DFT results

compound; space group; case; functional; remark; result
HfPdZn2; F-43m; -; SevenNet-0 (machine-learned potential); -; lowest optical phonon at the zone centre (negative if imaginary) 84.62 cm⁻¹
triclinic ScSbSe2Te; No. 1; neutral Sc vacancy (V_Sc) (next to 6 Se), 30-atom cell, from the pure elements; r²SCAN; doubtful: it includes the strain energy of another functional's geometry; defect formation energy 5.65 eV